First-principles data

When a surface In atom (bonded to 5 O, and to Cl of the adsorbate; 1.0 Å below the adsorbate-free surface's top heavy atom; one of 2 alike) beside the adsorbed product of the step HfCl4 → HfCl3* + Cl* on clean (111) facet of bixbyite-structured In₂O₃ (adsorbate coverage of 0.56 per nm²) is calculated with r2SCAN+rVV10 (remark: the product may have lower forms), the shortest In–O bond length is 2.10 Å, the largest bond length d(In–O) is 2.25 Å and the substrate–adsorbate bond distance d(In–Cl) is 2.63 Å.